Calculated properties

transition-state theory on RPBE gives a single Co adatom on the Al_0.75Si_0.25 top layer of Al(111) (remark: not checked against measurements; the adatom is metastable, as it's lower once it enters or rearranges the surface; it's partly embedded in the top layer; the added element's arrangement is assumed; the prefactor is assumed, and may be tenfold off) a single-path hopping rate in the most favourable direction at 25 °C of 1.5e-08 s⁻¹, a single-path hopping rate in the most favourable direction at 100 °C of 0.00026 s⁻¹, a single-path hopping rate in the most favourable direction at 250 °C of 19 s⁻¹ and a single-path hopping rate in the most favourable direction at 400 °C of 10000 s⁻¹.